First-principles data

| Formula | Symmetry | Functional | Bulk modulus [GPa] |
|---|---|---|---|
| Ho3Hf5Os8 | Pm-3m | r2SCAN | 203 |